Computed values

crystal; symmetry; method; modulus of rigidity [GPa]; E [GPa]; Poisson's ratio ν; ρ [g/cc]; bulk modulus −V(∂P/∂V) [GPa]; universal elastic anisotropy index
Rh2 Si1 Sn1; Pmmn; r²SCAN; 72.3; 190; 0.31; 8.90; 167; 0.68
O9 Pb2 V3; P1; r2SCAN+U; 33.0; 84.0; 0.27; 6.18; 57.5; 0.97
Co1 In3 Y8; P6_3mc; r²SCAN; 32.0; 80.2; 0.25; 5.60; 53.7; 0.30
Fe4Pt5Ag; P4/mmm; r²SCAN; 71.7; 192; 0.34; 15.1; 201; 0.74